Computed values

formula	case	method	remark	area-normalised count of contacts from film oxygen to electrode titanium [per nm²]	shortest distance from a film oxygen atom to an electrode titanium atom [Å]	interatomic distance averaged over O(film)···Ti(electrode) contacts [Å]	area-normalised count of contacts from film zirconium to electrode titanium [per nm²]	shortest distance from a film zirconium atom to an electrode titanium atom [Å]	interatomic distance averaged over Zr(film)···Ti(electrode) contacts [Å]
zero-bias junction of FE Hf0.5Zr0.5O2(001) (Pca2_1) with Ti-terminated TiN(111) on both sides	8 cation planes thick, ordered alloy, rock-salt TiN strained to fit the film, abrupt single-domain model, polarization counted from cubic fluorite, at the interface that the polarization points away from	r²SCAN+rVV10	not checked against measurements; the film became distorted at an interface	22.7	2.08	2.16	13.9	2.90	3.46